DFT results

- Hf3TaRu4 intermetallic in P4/mmm: r2SCAN meta-GGA formation energy -0.73 eV per atom
- U3Ni3Sn4 in I-43d: r2SCAN meta-GGA formation energy -0.36 eV per atom
- Y2S2BrCl in Pmm2: r2SCAN+rVV10 formation energy -2.42 eV per atom
- Tm2Al3Si2 (thulium aluminum silicide) in C2/m: r2SCAN meta-GGA formation energy -0.57 eV per atom
- Ca2Zn5In intermetallic in Cmcm: r2SCAN meta-GGA formation energy -0.31 eV per atom
- La2Rh4AsP3 in P-4m2: r2SCAN meta-GGA formation energy -1.17 eV per atom
- Cs3InS3O12 in R3c: r2SCAN meta-GGA formation energy -1.87 eV per atom
- Li2LaAtO6 in R-3: r2SCAN meta-GGA formation energy -1.75 eV per atom